Relaxed structures from a DFT study of one Ga atom on free-standing monolayer 1H-WSe2 with O in place of one Se of the upper face

They can include metastable forms and reference structures, such as a clean host or a free molecule. Learned potentials proposed many of the starting structures, and made any amorphous part.

A slab (GaOSe53W27, net moment 1 μB), relaxed in r2SCAN+rVV10:
82
Lattice="14.8463 8.5715 0 -14.8463 8.5715 0 0 0 17" pbc="T T F"
Se -0.001 0.006 6.118
Se -4.957 2.87 6.32
Se -1.665 2.861 6.276
Se 1.663 2.861 6.277
Se 4.954 2.87 6.32
Se -9.896 5.721 6.314
Se -6.6 5.724 6.331
Se -3.304 5.719 6.325
Se -0.001 5.727 6.309
Se 3.301 5.719 6.325
Se 6.598 5.724 6.331
Se 9.894 5.721 6.314
Se -11.543 8.593 6.278
Se -8.25 8.584 6.329
Se -4.95 8.579 6.336
Se -1.653 8.576 6.332
Se 1.651 8.576 6.332
Se 4.947 8.579 6.336
Se 8.247 8.584 6.329
Se 11.541 8.593 6.277
Se -6.597 11.435 6.332
Se -3.293 11.435 6.33
Se -0.001 11.424 6.317
Se 3.291 11.435 6.331
Se 6.595 11.435 6.332
Se -1.646 14.281 6.292
Se 1.643 14.281 6.292
W -1.589 0.923 7.88
W 1.587 0.922 7.88
W -0.001 3.793 7.943
W -0.001 15.329 7.883
W -6.601 3.818 7.993
W -3.29 3.8 7.975
W 3.288 3.8 7.975
W 6.598 3.818 7.993
W -11.561 6.698 7.951
W -8.259 6.676 7.988
W -4.948 6.67 7.996
W -1.651 6.661 7.986
W 1.648 6.662 7.986
W 4.945 6.67 7.996
W 8.256 6.676 7.988
W 11.558 6.698 7.951
W -9.921 9.535 7.978
W -6.602 9.533 7.997
W -3.298 9.533 7.998
W -0.001 9.53 7.994
W 3.296 9.533 7.998
W 6.6 9.533 7.997
W 9.918 9.535 7.978
W -4.943 12.394 7.989
W -1.629 12.39 7.98
W 1.626 12.39 7.98
W 4.941 12.394 7.989
O -0.001 0.015 8.944
Se -1.613 2.79 9.601
Se 1.61 2.79 9.6
Se -4.938 2.862 9.645
Se 4.935 2.862 9.645
Se -9.925 5.74 9.637
Se -3.291 5.699 9.65
Se -0.001 5.686 9.633
Se 3.289 5.699 9.65
Se 9.922 5.74 9.637
Se -11.628 8.59 9.613
Se -8.271 8.583 9.649
Se 8.268 8.583 9.649
Se 11.626 8.59 9.613
Se -1.623 14.357 9.612
Se 1.621 14.357 9.612
Se -6.606 5.724 9.655
Se 6.604 5.724 9.655
Se -4.95 8.578 9.66
Se -1.649 8.566 9.655
Se 1.647 8.566 9.655
Se 4.948 8.578 9.66
Se -6.595 11.441 9.656
Se -0.001 11.439 9.657
Se 6.593 11.441 9.656
Se -3.286 11.451 9.651
Se 3.283 11.451 9.651
Ga -0.003 16.566 10.882

A slab (GaOSe53W27, net moment 1 μB), relaxed in r2SCAN+rVV10:
82
Lattice="14.8463 8.5715 0 -14.8463 8.5715 0 0 0 17" pbc="T T F"
Se -0.007 0.02 6.117
Se -4.964 2.88 6.321
Se -1.672 2.874 6.278
Se 1.655 2.878 6.292
Se 4.952 2.883 6.317
Se -9.903 5.732 6.314
Se -6.606 5.736 6.332
Se -3.311 5.731 6.33
Se -0.008 5.737 6.314
Se 3.296 5.728 6.33
Se 6.592 5.737 6.332
Se 9.886 5.731 6.309
Se -11.547 8.601 6.292
Se -8.258 8.598 6.331
Se -4.957 8.591 6.337
Se -1.659 8.589 6.331
Se 1.644 8.589 6.332
Se 4.941 8.59 6.337
Se 8.242 8.595 6.325
Se 11.536 8.605 6.277
Se -6.602 11.447 6.332
Se -3.302 11.447 6.325
Se -0.009 11.44 6.321
Se 3.287 11.446 6.329
Se 6.589 11.447 6.332
Se -1.647 14.294 6.277
Se 1.633 14.294 6.278
W -1.594 0.937 7.88
W 1.57 0.93 7.883
W 11.56 6.697 7.944
W -0.006 15.33 7.88
W -6.607 3.829 7.993
W -3.299 3.808 7.978
W -0.022 3.807 7.951
W 3.301 3.809 7.979
W 6.592 3.83 7.994
W -8.264 6.689 7.989
W -4.957 6.683 7.997
W -1.653 6.677 7.988
W 1.64 6.677 7.989
W 4.941 6.683 7.998
W 8.252 6.692 7.986
W -6.608 9.544 7.998
W -3.304 9.548 7.997
W -0.008 9.541 7.993
W 3.289 9.544 7.997
W 6.596 9.543 7.997
W 9.91 9.543 7.976
W -9.918 9.561 7.979
W -4.945 12.407 7.986
W -1.648 12.418 7.975
W 1.628 12.417 7.978
W 4.935 12.408 7.988
W 3.265 15.256 7.951
O -0.013 0.016 8.944
Se -1.626 2.802 9.613
Se 1.601 2.82 9.611
Se -4.947 2.867 9.646
Se -9.933 5.747 9.638
Se -3.299 5.713 9.649
Se -0.01 5.702 9.637
Se 9.921 5.751 9.633
Se -11.624 8.583 9.612
Se 8.265 8.594 9.65
Se 11.624 8.595 9.601
Se -0.011 11.46 9.645
Se 3.277 11.464 9.649
Se -1.611 14.375 9.601
Se 1.593 14.369 9.613
Se 4.939 2.875 9.657
Se -6.613 5.735 9.657
Se 3.286 5.713 9.651
Se 6.603 5.739 9.655
Se -8.276 8.596 9.651
Se -4.955 8.591 9.66
Se -1.656 8.584 9.656
Se 1.64 8.584 9.656
Se 4.942 8.591 9.66
Se -6.596 11.456 9.655
Se -3.292 11.467 9.65
Se 6.586 11.453 9.655
Ga 0.495 0.308 10.883

A slab (GaOSe53W27, net moment 1 μB), relaxed in r2SCAN+rVV10:
82
Lattice="14.8463 8.5715 0 -14.8463 8.5715 0 0 0 17" pbc="T T F"
Ga -0.001 15.068 5.805
Se -0.002 0.071 7.547
Se -4.964 2.868 7.848
Se -1.674 2.866 7.799
Se 1.672 2.866 7.799
Se 4.962 2.868 7.848
Se -9.884 5.714 7.836
Se -0.001 5.72 7.837
Se 9.881 5.714 7.835
Se -11.529 8.603 7.784
Se 11.527 8.603 7.783
Se -3.307 11.41 7.848
Se -0.001 11.386 7.822
Se 3.305 11.41 7.848
Se -1.675 14.249 7.806
Se 1.673 14.249 7.807
Se -6.599 5.716 7.865
Se -3.307 5.714 7.856
Se 3.304 5.714 7.856
Se 6.596 5.716 7.865
Se -8.242 8.576 7.857
Se -4.952 8.566 7.871
Se -1.657 8.557 7.863
Se 1.655 8.557 7.863
Se 4.95 8.566 7.871
Se 8.24 8.576 7.857
Se -6.598 11.426 7.864
Se 6.596 11.426 7.865
W -13.275 9.473 9.383
W 13.272 9.473 9.382
W -0.001 15.375 9.359
W -6.602 3.811 9.526
W -3.295 3.795 9.502
W -0.001 3.785 9.464
W 3.294 3.795 9.502
W 6.6 3.81 9.526
W -1.651 6.648 9.519
W 1.649 6.648 9.518
W -11.553 6.709 9.458
W -8.259 6.67 9.518
W -4.947 6.66 9.533
W 4.945 6.66 9.533
W 8.256 6.67 9.518
W 11.551 6.709 9.458
W -9.917 9.529 9.499
W -6.602 9.524 9.531
W -3.3 9.524 9.528
W -0.001 9.516 9.517
W 3.298 9.524 9.528
W 6.599 9.524 9.531
W 9.915 9.529 9.499
W -4.937 12.387 9.513
W -1.628 12.351 9.49
W 1.626 12.351 9.491
W 4.934 12.387 9.513
O -0.002 0.009 10.378
Se -1.612 2.762 11.112
Se 1.61 2.762 11.112
Se -11.65 8.588 11.119
Se 11.648 8.588 11.119
Se -1.582 14.363 11.075
Se 1.58 14.364 11.075
Se -4.936 2.849 11.175
Se 4.934 2.849 11.175
Se -9.943 5.74 11.158
Se -6.611 5.715 11.19
Se -3.29 5.685 11.185
Se -0.001 5.666 11.164
Se 3.288 5.686 11.185
Se 6.609 5.716 11.19
Se 9.94 5.74 11.158
Se -8.277 8.576 11.181
Se -4.949 8.57 11.195
Se -1.647 8.557 11.184
Se 1.645 8.557 11.184
Se 4.947 8.57 11.195
Se 8.275 8.576 11.18
Se -6.588 11.437 11.186
Se -3.28 11.447 11.178
Se -0.001 11.434 11.176
Se 3.278 11.447 11.178
Se 6.586 11.437 11.186

A slab (GaOSe53W27, net moment 1 μB), relaxed in r2SCAN+rVV10:
82
Lattice="14.8463 8.5715 0 -14.8463 8.5715 0 0 0 17" pbc="T T F"
Ga 1.137 1.422 5.668
Se -0.032 17.117 7.706
Se -1.683 2.831 7.922
Se -11.559 8.567 7.922
Se -1.651 14.254 7.942
Se 1.623 14.257 7.942
Se 1.647 2.839 7.952
Se -6.615 5.7 8.001
Se -3.317 5.693 7.997
Se -0.019 5.692 7.984
Se 3.293 5.702 7.988
Se 6.588 5.701 7.999
Se -8.264 8.557 7.992
Se -4.964 8.554 8.008
Se -1.667 8.551 8.001
Se 1.636 8.55 8.001
Se 4.936 8.557 8.007
Se 8.237 8.559 7.995
Se 11.541 8.577 7.956
Se -9.899 11.416 7.979
Se -6.608 11.412 7.999
Se -3.31 11.41 7.995
Se -0.015 11.399 7.985
Se 3.281 11.409 7.993
Se 6.582 11.411 8.002
Se 9.874 11.417 7.989
Se -4.963 14.269 7.977
Se 4.935 14.266 7.976
W -13.291 9.425 9.535
W -0.016 15.323 9.543
W -1.564 0.914 9.555
W -3.3 3.768 9.646
W -0.057 3.753 9.619
W 3.296 3.785 9.641
W -9.942 9.508 9.639
W 9.902 9.511 9.646
W -1.649 12.379 9.644
W 1.622 12.378 9.642
W -3.284 15.229 9.612
W 3.261 15.241 9.609
W -4.964 6.644 9.669
W -1.662 6.638 9.659
W 1.64 6.634 9.656
W 4.933 6.645 9.666
W -8.276 6.653 9.656
W 8.247 6.655 9.658
W -6.619 9.509 9.667
W -3.31 9.511 9.669
W -0.016 9.505 9.664
W 3.281 9.511 9.667
W 6.591 9.507 9.669
W -8.262 12.362 9.661
W -4.954 12.373 9.657
W 4.923 12.37 9.657
W 8.232 12.366 9.665
O -0.015 17.125 10.549
Se 1.594 2.748 11.248
Se -1.633 2.752 11.294
Se -6.625 5.701 11.329
Se -3.304 5.671 11.323
Se -0.014 5.651 11.305
Se 3.278 5.672 11.324
Se 6.594 5.698 11.326
Se -1.662 8.545 11.33
Se 1.633 8.543 11.326
Se -11.661 8.565 11.275
Se -8.295 8.561 11.318
Se -4.965 8.555 11.332
Se 4.935 8.554 11.332
Se 8.262 8.558 11.325
Se 11.633 8.565 11.265
Se -9.929 11.401 11.316
Se -6.607 11.42 11.327
Se -3.296 11.434 11.323
Se -0.014 11.427 11.319
Se 3.266 11.433 11.323
Se 6.576 11.419 11.328
Se 9.897 11.404 11.319
Se -4.924 14.291 11.306
Se -1.604 14.346 11.268
Se 4.894 14.29 11.305
Se 1.577 14.35 11.263

A slab (GaOSe53W27, net moment 1 μB), relaxed in r2SCAN+rVV10:
82
Lattice="14.8463 8.5715 0 -14.8463 8.5715 0 0 0 17" pbc="T T F"
Ga -0.002 3.793 5.851
Se -0.001 17.084 7.526
Se -1.711 2.798 7.753
Se 1.709 2.798 7.753
Se -6.612 5.697 7.821
Se -3.328 5.704 7.787
Se 3.325 5.704 7.787
Se 6.609 5.697 7.821
Se -0.001 5.752 7.777
Se -11.543 8.546 7.756
Se 11.541 8.546 7.756
Se -8.252 8.552 7.815
Se -4.959 8.557 7.826
Se -1.664 8.561 7.814
Se 1.662 8.561 7.814
Se 4.957 8.557 7.826
Se 8.25 8.552 7.815
Se -9.876 11.412 7.803
Se -6.596 11.406 7.821
Se -3.302 11.407 7.813
Se -0.001 11.395 7.802
Se 3.3 11.407 7.813
Se 6.593 11.406 7.821
Se 9.874 11.412 7.803
Se -1.645 14.24 7.76
Se 1.642 14.24 7.759
Se -4.954 14.256 7.798
Se 4.952 14.256 7.798
W -13.309 9.408 9.339
W 13.307 9.408 9.34
W -0.001 15.313 9.347
W -3.31 3.797 9.447
W -0.001 3.77 9.383
W 3.308 3.797 9.447
W -3.279 15.223 9.427
W 3.276 15.223 9.427
W -8.268 6.649 9.477
W -4.952 6.642 9.48
W -1.681 6.636 9.458
W 1.679 6.636 9.458
W 4.949 6.642 9.48
W 8.265 6.649 9.478
W -9.927 9.503 9.457
W -6.61 9.506 9.488
W -3.302 9.511 9.484
W -0.001 9.498 9.473
W 3.299 9.511 9.484
W 6.608 9.506 9.488
W 9.925 9.503 9.457
W -8.244 12.359 9.481
W -4.943 12.365 9.479
W -1.638 12.365 9.46
W 1.636 12.366 9.46
W 4.94 12.365 9.479
W 8.242 12.359 9.481
O -0.001 17.1 10.379
Se -1.605 2.746 11.034
Se 1.603 2.746 11.034
Se -0.001 5.647 11.078
Se -6.611 5.696 11.142
Se -3.295 5.67 11.136
Se 3.292 5.67 11.136
Se 6.609 5.696 11.142
Se -1.651 8.534 11.134
Se 1.649 8.534 11.134
Se -11.659 8.557 11.075
Se -8.285 8.556 11.138
Se -4.954 8.55 11.147
Se 4.952 8.55 11.147
Se 8.283 8.556 11.138
Se 11.657 8.557 11.075
Se -9.92 11.403 11.125
Se -6.596 11.414 11.149
Se -3.284 11.427 11.141
Se -0.001 11.416 11.131
Se 3.281 11.427 11.141
Se 6.593 11.414 11.149
Se 9.918 11.403 11.125
Se -4.91 14.284 11.126
Se -1.591 14.335 11.076
Se 1.588 14.335 11.076
Se 4.907 14.284 11.126

A slab (GaOSe53W27, net moment 1 μB), relaxed in r2SCAN+rVV10:
82
Lattice="14.8463 8.5715 0 -14.8463 8.5715 0 0 0 17" pbc="T T F"
Se 0.032 0.232 6.637
Se 1.664 3.18 6.707
Se -1.983 14.097 6.782
Se 4.909 2.849 6.91
Se -1.677 2.942 6.857
Se 9.75 5.642 6.912
Se -6.565 5.658 6.949
Se -3.323 5.714 6.926
Se 6.545 5.703 6.94
Se -0.04 5.844 6.883
Se 3.304 5.814 6.917
Se -11.646 8.544 6.911
Se -8.303 8.526 6.936
Se -5.025 8.516 6.939
Se 11.608 8.533 6.943
Se -1.71 8.582 6.933
Se 1.64 8.616 6.94
Se 4.962 8.586 6.95
Se -3.435 11.316 6.922
Se -6.683 11.374 6.943
Se -0.049 11.392 6.927
Se 9.91 11.383 6.938
Se 1.843 14.196 6.869
Se 5.127 14.16 6.85
Se 8.27 8.539 6.954
Se 3.326 11.405 6.951
Se 6.646 11.36 6.955
W 1.545 1.434 8.402
W 1.28 16.108 8.445
W -1.512 1.045 8.483
W 0.001 3.933 8.513
Ga -0.444 14.439 8.54
W -3.295 3.805 8.585
W 6.526 3.789 8.6
W 3.267 3.888 8.552
W -8.22 6.608 8.612
W -4.956 6.63 8.616
W 8.192 6.628 8.614
W -1.688 6.689 8.591
W 1.625 6.714 8.585
W 4.934 6.694 8.613
W -9.967 9.514 8.568
W -6.671 9.47 8.611
W -3.393 9.458 8.612
W -0.048 9.518 8.602
W 3.31 9.525 8.62
W 6.627 9.482 8.629
W 9.949 9.486 8.603
W -1.797 12.221 8.591
W -5.044 12.321 8.606
W 1.628 12.308 8.596
W 5.019 12.339 8.62
W 8.281 12.329 8.622
W 3.596 15.018 8.578
W -3.467 15.139 8.577
O 0.105 0.371 9.482
Se -11.774 8.56 10.109
Se 4.86 2.835 10.239
Se -1.589 2.868 10.21
Se -0.03 5.769 10.244
Se 11.725 8.534 10.173
Se 1.75 14.29 10.238
Se 1.6 3.026 10.271
Se -6.569 5.665 10.288
Se -3.296 5.689 10.272
Se 6.542 5.688 10.282
Se 9.784 5.652 10.289
Se 3.273 5.757 10.257
Se -8.344 8.543 10.26
Se -5.025 8.52 10.291
Se 8.297 8.535 10.283
Se -1.7 8.564 10.273
Se 1.625 8.59 10.268
Se 4.952 8.574 10.297
Se -3.42 11.331 10.287
Se -6.691 11.38 10.272
Se -0.054 11.402 10.267
Se 3.302 11.425 10.279
Se 6.645 11.369 10.298
Se 9.949 11.379 10.273
Se -1.93 14.134 10.346
Se 5.087 14.188 10.363

A slab (GaOSe53W27, net moment 1 μB), relaxed in r2SCAN+rVV10:
82
Lattice="14.8463 8.5715 0 -14.8463 8.5715 0 0 0 17" pbc="T T F"
Se 0 0.447 6.334
Se -1.973 13.954 6.476
Se 11.43 8.658 6.718
Se -1.723 3.016 6.785
Se 1.689 2.98 6.791
Se 9.759 5.66 6.842
Se -4.998 2.904 6.904
Se -3.332 5.777 6.936
Se -0.01 5.793 6.906
Se 8.191 8.548 6.919
Se -3.372 11.335 6.927
Se -6.603 5.723 7.005
Se 3.303 5.724 6.962
Se 6.547 5.665 6.963
Se -11.573 8.451 7.036
Se -8.301 8.548 7.04
Se -4.999 8.567 7.002
Se -1.661 8.6 6.975
Se 1.661 8.585 6.976
Se 4.943 8.554 6.978
Se -9.922 11.357 6.991
Se -6.656 11.38 6.991
Se 0.067 11.424 6.99
Se 6.594 11.407 6.997
Se 5.02 14.225 7.003
Se 3.321 11.434 7.055
Se 1.652 14.33 7.248
Ga -0.836 15.692 7.355
W -1.665 1.046 8.315
W 1.493 1.106 8.428
W 11.478 6.695 8.351
W -0.014 3.834 8.496
W 9.893 9.53 8.516
W -1.672 12.318 8.525
W -3.313 3.839 8.555
W 3.262 3.793 8.604
W 4.945 6.647 8.642
W 8.229 6.636 8.585
W -1.665 6.678 8.607
W 1.639 6.668 8.617
W 0.006 9.523 8.647
W 6.607 9.489 8.638
W -4.965 12.382 8.588
W 8.259 12.365 8.642
W -8.23 6.636 8.703
W -4.945 6.669 8.658
W -9.983 9.479 8.678
W -6.635 9.504 8.686
W -3.332 9.518 8.651
W 3.319 9.485 8.666
W -8.291 12.354 8.653
W 5.011 12.356 8.715
W 1.684 12.337 8.758
W 3.48 15.043 8.782
W 0.813 15.667 9.222
O -0.072 0.272 9.466
Se -1.439 14.451 9.915
Se 11.659 8.566 10.043
Se -1.638 2.799 10.132
Se 1.555 2.845 10.222
Se -0.021 5.678 10.239
Se 8.313 8.543 10.244
Se 9.944 11.385 10.24
Se -4.859 14.333 10.182
Se 4.875 2.83 10.314
Se -6.547 5.683 10.336
Se -3.279 5.688 10.283
Se 3.273 5.686 10.286
Se 6.608 5.699 10.298
Se -11.856 8.514 10.253
Se 1.64 8.542 10.313
Se 4.975 8.528 10.322
Se -4.96 8.569 10.339
Se -1.659 8.561 10.298
Se -6.599 11.448 10.303
Se -0.077 11.427 10.305
Se 6.666 11.362 10.337
Se -3.297 11.476 10.262
Se -8.308 8.567 10.356
Se 3.362 11.33 10.367
Se -9.735 5.631 10.458
Se 1.921 14.034 10.666

A slab (GaOSe53W27, net moment 1 μB), relaxed in r2SCAN+rVV10:
82
Lattice="14.8463 8.5715 0 -14.8463 8.5715 0 0 0 17" pbc="T T F"
Se -2.154 14.078 6.54
Se 2.153 14.077 6.539
Se 0 11.321 6.919
Se -1.681 8.527 7.047
Se 1.68 8.527 7.047
Se -3.397 11.327 7.017
Se 3.397 11.326 7.017
Se -4.943 2.86 7.124
Se -1.661 2.898 7.073
Se 1.66 2.898 7.073
Se 4.942 2.86 7.124
Se -9.803 5.715 7.082
Se -6.588 5.704 7.123
Se -3.316 5.71 7.108
Se 0 5.72 7.087
Se 3.315 5.71 7.108
Se 6.587 5.704 7.124
Se 9.803 5.716 7.083
Se -4.994 8.539 7.102
Se 4.993 8.539 7.103
Se -11.575 8.621 7.094
Se -8.266 8.576 7.117
Se 8.265 8.575 7.118
Se 11.574 8.621 7.095
Se -6.64 11.411 7.102
Se 6.64 11.41 7.102
Se -0.001 17.133 7.106
Ga 0 14.372 7.187
W -1.678 12.344 8.544
W 1.678 12.344 8.544
W -1.588 1.037 8.738
W 1.586 1.037 8.737
W -3.317 9.494 8.729
W 0 9.496 8.667
W 3.316 9.494 8.729
W -4.964 12.367 8.728
W 4.964 12.367 8.728
W -3.289 15.217 8.671
W 3.289 15.217 8.671
W -6.591 3.805 8.791
W -3.289 3.819 8.782
W 0 3.824 8.755
W 3.288 3.819 8.782
W 6.591 3.805 8.791
W -8.233 6.672 8.785
W -4.952 6.66 8.787
W -1.654 6.666 8.753
W 1.653 6.666 8.753
W 4.951 6.66 8.788
W 8.232 6.672 8.785
W -9.922 9.525 8.78
W -6.616 9.519 8.782
W 6.616 9.518 8.782
W 9.922 9.525 8.78
W -0.001 15.645 9.253
O -0.001 0.367 9.894
Se 0 11.467 10.226
Se -3.248 11.442 10.33
Se 3.248 11.442 10.33
Se -3.287 5.725 10.446
Se -0.001 5.727 10.421
Se 3.286 5.724 10.446
Se -11.634 8.549 10.383
Se 11.633 8.549 10.384
Se -4.945 8.579 10.437
Se -1.631 8.593 10.386
Se 1.63 8.593 10.386
Se 4.944 8.579 10.437
Se -6.582 11.432 10.438
Se 6.581 11.432 10.438
Se -1.686 14.231 10.36
Se 1.686 14.231 10.358
Se -4.911 14.29 10.387
Se 4.911 14.29 10.387
Se -4.932 2.852 10.451
Se -1.63 2.874 10.452
Se 1.629 2.874 10.452
Se 4.931 2.851 10.451
Se -6.6 5.711 10.46
Se 6.6 5.711 10.461
Se -8.274 8.574 10.454
Se 8.273 8.574 10.454

A slab (GaOSe53W27, net moment 1 μB), relaxed in r2SCAN+rVV10:
82
Lattice="14.8463 8.5715 0 -14.8463 8.5715 0 0 0 17" pbc="T T F"
Se 14.563 8.416 6.606
Se 11.364 8.517 6.82
Se -1.787 14.179 6.825
Se -1.695 2.841 6.885
Se 1.683 3.072 6.905
Se -6.528 5.643 6.944
Se -9.811 5.665 6.93
Se -3.277 5.683 6.947
Se 6.525 5.685 6.949
Se 9.788 5.654 6.903
Se -0.003 5.765 6.943
Se 3.286 5.945 6.863
Se -8.034 8.44 6.858
Se -11.347 8.461 6.935
Se 8.166 8.54 6.92
Se -1.644 8.576 6.94
Se 1.62 8.659 6.947
Se -6.649 11.38 6.949
Se -3.348 11.384 6.927
Se 6.597 11.418 6.942
Se 9.876 11.389 6.924
Se -0.026 11.453 6.927
Se 1.62 14.337 6.93
Se -4.888 8.524 6.952
Se 4.924 8.64 6.953
Se -9.996 11.352 7.035
Se 3.274 11.475 6.95
Ga 0.743 0.896 8.522
W 11.458 6.626 8.522
W 13.014 9.403 8.454
W -0.228 15.222 8.457
W -3.306 3.748 8.589
W -0.075 3.843 8.585
W 3.247 4.228 8.624
W -8.139 6.604 8.623
W -4.906 6.617 8.622
W 8.178 6.642 8.593
W -1.646 6.678 8.613
W 4.92 6.742 8.623
W 1.647 6.771 8.62
W -9.535 9.244 8.627
W -6.531 9.464 8.624
W -3.279 9.506 8.615
W 6.582 9.535 8.616
W 9.827 9.47 8.576
W -0.03 9.573 8.614
W 3.27 9.588 8.623
W -11.848 10.27 8.626
W -4.998 12.339 8.594
W 8.263 12.33 8.613
W -8.281 12.354 8.62
W -1.71 12.372 8.578
W 1.6 12.436 8.594
W 4.963 12.374 8.616
W 3.393 15.144 8.6
O -0.398 16.911 9.552
Se -1.66 2.715 10.208
Se 9.848 5.689 10.234
Se 11.485 8.504 10.22
Se -9.99 11.359 10.219
Se -1.741 14.292 10.221
Se 1.53 14.432 10.176
Se 1.653 3.057 10.303
Se -6.525 5.632 10.298
Se -3.264 5.649 10.274
Se -0.011 5.736 10.27
Se 6.553 5.696 10.277
Se -11.366 8.449 10.295
Se -4.878 8.528 10.292
Se 8.21 8.537 10.273
Se -1.642 8.577 10.29
Se 4.932 8.644 10.291
Se 1.611 8.663 10.294
Se -6.625 11.4 10.278
Se -3.33 11.423 10.267
Se 6.603 11.417 10.29
Se 9.904 11.36 10.263
Se -0.041 11.49 10.266
Se 3.254 11.499 10.277
Se 5.015 14.241 10.297
Se 3.284 5.944 10.386
Se -8.032 8.439 10.394

A slab (GaOSe53W27, net moment 1 μB), relaxed in r2SCAN+rVV10:
82
Lattice="14.8463 8.5715 0 -14.8463 8.5715 0 0 0 17" pbc="T T F"
Se -0.004 0.083 5.496
Ga 0 0.067 7.661
Se -1.638 2.803 8.148
Se -11.563 8.587 8.132
Se 11.588 8.594 8.134
Se 1.632 14.348 8.141
Se -1.597 14.351 8.145
Se 1.659 2.796 8.15
Se -4.938 2.865 8.173
Se 4.962 2.864 8.17
Se -9.897 5.734 8.167
Se -6.588 5.724 8.177
Se -3.283 5.702 8.17
Se 0.013 5.699 8.158
Se 3.308 5.7 8.168
Se 6.614 5.724 8.175
Se 9.925 5.735 8.165
Se -8.245 8.585 8.173
Se -4.933 8.581 8.177
Se -1.635 8.577 8.168
Se 1.662 8.576 8.167
Se 4.959 8.58 8.177
Se 8.272 8.586 8.174
Se -6.581 11.44 8.173
Se 0.014 11.448 8.162
Se 6.607 11.44 8.175
Se -3.272 11.455 8.166
Se 3.301 11.454 8.167
W -6.588 3.819 9.842
W -3.272 3.787 9.834
W 0.01 3.765 9.805
W 3.297 3.785 9.831
W 6.614 3.818 9.839
W -11.569 6.71 9.814
W -8.243 6.682 9.837
W -4.93 6.668 9.839
W -1.633 6.66 9.828
W 1.659 6.66 9.827
W 4.955 6.666 9.837
W 8.27 6.682 9.835
W 11.595 6.712 9.811
W -13.277 9.418 9.784
W 13.299 9.435 9.787
W -9.914 9.53 9.831
W -6.589 9.536 9.839
W -3.277 9.544 9.834
W 0.013 9.537 9.829
W 3.303 9.542 9.834
W 6.615 9.535 9.84
W 9.939 9.532 9.834
W -4.923 12.4 9.831
W -1.619 12.43 9.822
W 1.647 12.43 9.822
W 4.95 12.399 9.834
W 0.025 15.441 9.766
O 0.012 0.022 10.838
Se -1.596 2.78 11.48
Se 1.619 2.773 11.474
Se -4.925 2.86 11.5
Se 4.95 2.859 11.497
Se -9.915 5.742 11.488
Se -6.589 5.727 11.504
Se -3.273 5.699 11.497
Se 0.013 5.679 11.478
Se 3.298 5.696 11.495
Se 6.616 5.726 11.502
Se 9.943 5.742 11.485
Se -11.615 8.597 11.492
Se -8.253 8.587 11.501
Se -4.929 8.583 11.498
Se -1.631 8.574 11.494
Se 1.657 8.572 11.494
Se 4.955 8.58 11.498
Se 8.279 8.585 11.501
Se 11.638 8.594 11.494
Se -6.575 11.445 11.501
Se 6.602 11.443 11.504
Se -3.263 11.464 11.493
Se 0.013 11.46 11.486
Se 3.289 11.461 11.494
Se -1.567 14.387 11.465
Se 1.593 14.383 11.468
